First-principles data

rutile TiO₂ codoped with 1 La_Ti and 1 F_O per 16 f.u., lowest-energy configuration found, relaxed at zero stress, space group Cm, ideal rutile axes a ≤ b, single domain, clamped, 0 K
functional: PBEsol
remark: the same calculation in r2SCAN+rVV10 missed its lab check; the rutile cell is partly reconstructed; the rutile cell can't hold a distortion that may lower it; a very soft mode makes the permittivity uncertain along one axis; the cell is polar, so this may be a frozen ferroelectric's response; undoped rutile TiO2 comes out much too soft
lowest principal static dielectric constant: 48.3
middle eigenvalue of ε_static: 248
static dielectric constant κ along the highest-permittivity principal axis: 456

clean TiN(100) surface, C atom (bonded to 3 H and N; one of 8 alike) of intact adsorbed Hf(NMe2)4, adsorption density 0.86 nm⁻²
functional: r2SCAN ΔSCF on r2SCAN+rVV10 geometries
remark: not checked against measurements; the hole is probably overscreened in this small cell
C 1s XPS chemical shift vs. C bonded to 3 H and N in tetrakis(dimethylamido)hafnium vapor with the work function of the adsorbate-free surface added: -1.60 eV
final-state (screening) part of the C 1s shift (relative to C bonded to 3 H and N in gaseous Hf(NMe2)4, after adding the adsorbate-free surface's work function): -1.94 eV

amorphous HfO₂ surface bearing 6.7 OH groups per nm², HfCl4 adsorbed on a full inhibitor layer of bis(dimethylamino)dimethylsilane (bound by SiMe2(NMe2)2 + H* → SiC4H12N* + C2H7N; 1.7 per nm²), less one molecule per cell,, 1.19 nm² surface unit cell
functional: HSE06-D3(BJ)//r2SCAN+rVV10
remark: not checked against measurements; one patch of a glass that a learned potential made
energy of molecular adsorption, with negative values meaning bound: -2.46 eV

CF₂ adsorbed on the clean Rh(111) surface, undissociated, 1.01 molecules/nm²
functional: vdW-DF2
remark: the same calculation in r2SCAN+rVV10 missed its lab check
binding energy to the surface (negative if bound): -2.16 eV

CO adsorbed on Co/Si-terminated CoSi(100), 1.17 nm² surface supercell
functional: optB88-vdW//rev-vdW-DF2
remark: not checked against measurements; at best metastable in rev-vdW-DF2; a forced packing, past saturation
average adsorption energy per adsorbate at a coverage of 14.5 nm⁻² (negative if bound): -0.70 eV

cobalt silicide (CoSi₂) in Fm-3m, cubic, fluorite lattice, pulled along [111], free to deform laterally and in shear
functional: r2SCAN
remark: the structure may change to another form before the highest stress; past the first instability in r2SCAN
smallest silicon–silicon separation at maximum stress between atoms that were neighbours at zero strain: 2.53 angstrom
longest Si–Si bond length at peak stress (bonds as defined in the unstrained crystal): 3.26 angstrom
shortest interatomic distance d(Co–Si) at the highest stress for pairs that were neighbours before straining: 2.39 angstrom
maximum Co–Si bond length at peak stress (bonds as defined in the unstrained crystal): 2.79 angstrom

SF₆ on the hydroxylated (0001) face of alpha-phase Al₂O₃ bearing 15.3 bridging OH nm⁻², undissociated, 0.73 molecules/nm²
functional: r2SCAN+rVV10
remark: not checked against measurements
binding energy to the surface (negative if bound): -0.27 eV

Al-Ti compound Al₃Ti in I4/mmm, tetragonal, freestanding 0.64 nm (001) film, D022 structure, 3 atomic layers, both faces Al-terminated, 300 K, current along [110]
functional: PBEsol on rescaled r2SCAN geometries
remark: not checked against measurements
ballistic conductance per unit width at E − E_F = -0.2 eV: 3.13 G₀/nm
ballistic conductance per unit width at E − E_F = -0.1 eV: 3.79 G₀/nm
ballistic conductance per unit width at E − E_F = +0.1 eV: 6.18 G₀/nm
ballistic conductance per unit width at E − E_F = +0.2 eV: 6.06 G₀/nm